Simulation summary

| crystal | space group | functional | mean distance between the yttrium site and the 12 closest atoms [Å] |
|---|---|---|---|
| As2 Au3 Y1 | No. 12 | DFT-PBEsol | 3.128 |